compound & theory & remark & result \\
\hline
YCuS₂(101) covered by TbMg(100) & r2SCAN+rVV10 with HSE06 band edges & this method failed a lab check: a barrier's change between two metals on one substrate; 4f levels left out & Schottky barrier Φn 0.357 eV; Schottky barrier Φp 2.29 eV \\
FePt(101) on NdHg(111) & r2SCAN+rVV10 & - & ideal work of separation (W_sep) 2.74 J/m2; shortest distance across the interface 2.48 Å; CPD 2.27 eV \\